DFT results

Crystal & Symmetry & Theory & Remark & Total energy with respect to the P-421m structure [meV per atom] \\
\hline
tetragonal WO3 & P4/ncc & RPBE & doubtful: it includes the strain energy of another functional's geometry & 6.75 \\